With r2SCAN, we obtain for GdAlO2 in Pmn21 a mass density of 7.08 g/cm³, an energy relative to competing phases of 93 meV atom⁻¹, a cohesive energy (E_coh) of 6.33 eV atom⁻¹ and a total density of states (TDOS) at E_F of 0.04 per eV per atom.
With r2SCAN, we obtain for Zr4W4Re5 in C2/m a mass density of 14.81 g/cm³, an energy relative to competing phases of 42 meV atom⁻¹, a cohesive energy (E_coh) of 7.36 eV atom⁻¹ and a total density of states (TDOS) at E_F of 0.60 per eV per atom.
Calculations on ScAl3O6 in P21/c with r2SCAN yield a mass density of 3.50 g/cm³, an energy relative to competing phases of 53 meV atom⁻¹ and a cohesive energy (E_coh) of 6.58 eV atom⁻¹.
With r2SCAN, we obtain for BaIn2Sn2Sb2 in R-3m a mass density of 5.62 g/cm³, an energy relative to competing phases of -5 meV atom⁻¹, a cohesive energy (E_coh) of 3.11 eV atom⁻¹ and a total density of states (TDOS) at E_F of 0.00 per eV per atom.
Calculations on BaFeTe3 in Aea2 with r²SCAN+rVV10 yield a mass density of 5.86 g/cm³, an energy relative to competing phases of 74 meV atom⁻¹ and a cohesive energy (E_coh) of 3.77 eV atom⁻¹.
With r²SCAN+rVV10, we obtain for SiAsS in P-1 a mass density of 3.22 g/cm³, an energy relative to competing phases of 67 meV atom⁻¹ and a cohesive energy (E_coh) of 4.01 eV atom⁻¹.
Calculations on GaSnTaS5 in P-1 with r²SCAN+rVV10 yield a mass density of 4.89 g/cm³, an energy relative to competing phases of 52 meV atom⁻¹ and a cohesive energy (E_coh) of 4.60 eV atom⁻¹.
With r2SCAN, we obtain for SrLa2ZnO5 in P4/mbm a mass density of 6.25 g/cm³, an energy relative to competing phases of 135 meV atom⁻¹ and a cohesive energy (E_coh) of 5.76 eV atom⁻¹.